DFT results

HSE06 run on h-BN [#194], N–C defect pair (NB–CB), at the measured lattice, charge 0, spin 1/2, about C1 symmetry, nucleus: B with 3 N at 1.43 to 1.44 Å, 2.42 Å from the atom with the most spin, the lower in isotropic coupling's size of 2 such (remark: in a test radical the isotropic part was over 25% off the all-electron value) finished: smallest-magnitude principal value of the ¹¹B hyperfine tensor = 11.8 MHz, principal ¹¹B hyperfine coupling constant with the second-largest absolute value = 13.0 MHz, largest-magnitude principal value of the ¹¹B hyperfine tensor = 19.3 MHz, core-polarization correction to the ¹¹B Fermi-contact hyperfine coupling = -1.10 MHz